DFT results

formula	symmetry	theory	result
InNi2Ta	Fm-3m	PET-OMAD-S (machine-learned potential)	Voigt–Reuss–Hill shear modulus 54.17 GPa; E_Hill 148.1 GPa; C11 219.1 GPa; C12 168.4 GPa; C44 89.53 GPa; Poisson's ratio (Hill) 0.367
Fe8Pd	I4/mmm	PET-OMat-S (machine-learned potential)	Voigt–Reuss–Hill shear modulus 67.77 GPa; E_Hill 177.1 GPa; C11 208.7 GPa; C12 123.7 GPa; C13 126.7 GPa; C33 202.8 GPa